{"compound": "GeSi3", "space_group": "#8", "method": "DFT (r2SCAN)", "calculated band-gap energy [eV]": 0.71}